First-principles data

GaN in the wurtzite structure, stress-free, single domain by LDA -> elastic constant C11 366 GPa, elastic constant C12 138 GPa, elastic constant C13 100 GPa, elastic constant C33 409 GPa, elastic constant C44 96 GPa